a-HfO2 (6.7 OH/nm²), reaction O-H* + Mo(NMe2)4 → O-Mo(NMe2)3* + HNMe2 (Mo(NMe2)4 = tetrakis(dimethylamido)molybdenum), supercell area 1.19 nm², p_gas = 10 Pa; transition-state theory on r2SCAN+rVV10 (remark: not checked against measurements; one patch of a glass that a learned potential made; the path was followed in a higher electronic state); E_a,des of the gaseous product at 250 °C (Arrhenius) 0.76 eV; log10 of the pre-exponential of the product desorption step in s⁻¹ at 250 °C 18.1; 250 °C desorption rate constant of the gaseous product, as log10(k/s⁻¹) 10.8
SiO2(101) (α-cristobalite, NH2 coverage 4.9 nm⁻²), reaction N-H* + MoOCl4 → N-MoOCl3* + HCl, supercell area 1.63 nm², p_gas = 10 Pa; transition-state theory on rev-vdW-DF2//r2SCAN+rVV10 (remark: not checked against measurements; the adsorbed by-product has given its proton to another atom; the slab has a lower form; the surface is metastable, as it has a lower form); E_a,des of the gaseous product at 250 °C (Arrhenius) 0.81 eV; 250 °C desorption rate constant of the gaseous product, as log10(k/s⁻¹) 8.7